* SrBaO4 (space group C2), on the lattice of SrCaO4: r2SCAN meta-GGA mean nearest-neighbour (NN) spacing 1.754 Å, mean distance d$_{avg}$ of the 8 nearest atoms from the Ba site 2.633 Å
* ordered Cd$_{0.5}$Hg$_{0.5}$S (space group C2), +2.4% biaxial strain in the (010) plane: r2SCAN meta-GGA (remark: doubtful) mean electronic dielectric constant ε$_∞$ 7.488, mean long-wavelength refractive index 2.736
* Hf$_2$Cr$_3$Mn (space group R$\bar{3}$m), +3.6% uniaxial strain along [11-20], other dimensions held: PET-OMat-S (machine-learned potential) strain energy 15.13 meV/atom, uniaxial stress σ (positive in tension) 9.081 GPa
* MgRbCl$_3$ (space group Pm$\bar{3}$m): r2SCAN meta-GGA computed smallest valence-to-conduction band gap at the same k-point 5.581 eV
* HfTa$_2$CN$_2$ (space group I4mm): HSE06 hybrid DFT V/N 11 A^3/atom
* L12 Pd$_3$Ag, -0.75% biaxial strain in the (001) plane: r2SCAN meta-GGA lowest q = 0 optical phonon frequency ν$_{opt}$ (minus sign if imaginary) 136.4 cm-1
* indium(III) sulfide (space group R$\bar{3}$c), -2% biaxial strain in the (11-20) plane: TASK computed band gap 1.9 eV [experiment: unstrained In2S3 (I41/amd): band gap 2.1 eV]
* Rb$_2$MgH$_4$ (space group I4/mmm): DFT (PBEsol) (remark: without LO-TO splitting) highest phonon wavenumber at q = 0 (without LO–TO splitting) 1054 cm-1
* ordered MgSn$_{0.5}$Si$_{0.5}$P$_2$ (space group I$\bar{4}$): GLLB-SC (remark: doubtful) conduction-band effective mass 0.57 m_0
* ordered Zr$_{0.5}$Ti$_{0.5}$Mn$_2$ (space group F$\bar{4}$3m): WC N(E) within ~0.2 eV of E$_F$ 1.165 states/eV per atom, spin polarization P close to the Fermi level 25.98 %, largest local magnetic moment (spin contribution) 0.615 Bohr magnetons
* Sr4MnCuO6 (space group C2/m): PBEsol+SOC largest local magnetic moment (spin contribution) 3.119 Bohr magnetons, maximum absolute local orbital moment 0.015 Bohr magnetons
* AuIn$_2$ (space group I4/mcm): optB86b-vdW ΔE$_f$ -0.2 eV/atom [experiment: AuIn2 (Fm-3m): formation enthalpy -0.26 eV/atom (298.15 K)]